Formula & Case & Method & Remark & Result \\
\hline
α-cristobalite SiO$_2$(101) with 4.9 single Si-OH groups per nm² & reaction O-Hf(MeCp)2(OMe)* + H2S → O-Hf(MeCp)2(SH)* + MeOH (co-reactant's ligand exchange; following O-H* + Hf(MeCp)2Me(OMe) → O-Hf(MeCp)2(OMe)* + CH4; the grafted Hf is bonded to one O of the surface), 1.63 nm² surface cell & r2SCAN+rVV10 & - & new Hf-S bond length in the product 2.51 angstrom \\
reaction Zr(SiH$_3$)Cl$_3$⁺(g) → Zr(SiH$_3$)Cl$_2$(g) + Cl⁺(g) & - & ωB97M-V//ωB97X-D3(BJ) & not checked against measurements & D(0 K) 9.14 eV \\
polar orthorhombic (Pca21) Hf0.5Zr0.5O2 with Ge on 6.25% of the cation sites & (001) film at -3% biaxial strain, one quasi-random Hf15Zr15Ge2O64 cell, lowest unconstrained path found for polarization reversal in 32 formula units & HSE06 on r2SCAN+rVV10 geometries & not checked against measurements & ferroelectric switching barrier 15.4 meV per formula unit \\
hydroxylated monoclinic HfO2(-111), with 2.3 terminal OH and 2.3 bridging OH per nm² & F atom (in C5HF6O2; bonded to C; one of 6 alike) of reacted hexafluoroacetylacetone (enol) (split into C5HF6O2 (on Hf) and H (on O)), coverage 0.76 per nm² & HSE06 ΔSCF on r2SCAN+rVV10 geometries & its lab check passed, but had no case like this; other products may be lower & binding energy E$_b$ of the fluorine 1s level with respect to the vacuum level of the surface without adsorbates (calibrated to one measured line) 693.58 eV \\